Computed values

O-vacancy defect near the interface of an amorphous Al₂O₃ film on amorphous SiO₂, 4.5 Å from interface 2 in a-SiO₂, coordinated by 2 Si
functional: HSE06
remark: one site in one model; not converged with the cell's size; this method missed its lab check
(+2/0) charge transition level above the VBM of amorphous Al₂O₃: 2.98 eV
conduction band minimum of amorphous Al₂O₃ minus the (+2/0) charge transition level: 2.46 eV
(+2/0) charge transition level above the VBM of amorphous SiO₂: 3.47 eV
conduction band minimum of amorphous SiO₂ minus the (+2/0) charge transition level: 4.00 eV